Simulation summary

At the HSE06-D3(BJ)//r2SCAN+rVV10 with a ωB97M-V cluster correction level, the etch step (*N)2(*NH)Si(SH) + HF(g) + H2O(g) → (*N)2SiF(SH) + *NH2 + H2O(g) (HF breaking the Si-N back bond (to *NH), with H2O as the proton's relay) on (0001) surface of β-Si$_{3}$N$_{4}$ terminated by NH$_{2}$ (6.0 nm⁻²) and NH (6.0 nm⁻²) (periodic slab with a lateral area of 1.50 nm²) (remark: not checked against measurements; a proton is already shared or passed in the adsorbed state) shows an E$_{coads}$ (both molecules before reaction, negative when bound) of -1.14 eV.